amorphous SiO₂ surface bearing 4.1 OH groups per nm², tricarbonyl(cycloheptatriene)molybdenum adsorbed on a full inhibitor layer of acetic acid (bound by AcOH + OH* → C2H3O2* + H2O; 3.4 per nm²), surface cell area 1.45 nm²; transition-state theory on r²SCAN+rVV10 (remark: not checked against measurements; one patch of a glass that a learned potential made; the slab has a lower form; with estimated vibrations); activation energy for molecular desorption from the Arrhenius equation at 250 °C: 0.64 eV; log10 of the desorption prefactor of the molecularly adsorbed species in s⁻¹ at 250 °C: 17.9; log10 of the rate coefficient for molecular desorption in s⁻¹ at 150 °C: 10.3; log10 of the rate coefficient for molecular desorption in s⁻¹ at 250 °C: 11.8; log10 of the rate coefficient for molecular desorption in s⁻¹ at 350 °C: 12.8
clean (0001) facet of Ru, bis(ethylcyclopentadienyl)ruthenium adsorbed on a full inhibitor layer of ethanethiol (bound by EtSH → C2H5S* + ½ H2; 6.3 per nm²), less one molecule per cell,, surface cell area 1.57 nm²; transition-state theory on optB88-vdW//r²SCAN+rVV10 (remark: not checked against measurements; with estimated vibrations); activation energy for molecular desorption from the Arrhenius equation at 250 °C: 0.67 eV; log10 of the rate coefficient for molecular desorption in s⁻¹ at 150 °C: 10.3; log10 of the rate coefficient for molecular desorption in s⁻¹ at 250 °C: 11.8; log10 of the rate coefficient for molecular desorption in s⁻¹ at 350 °C: 12.8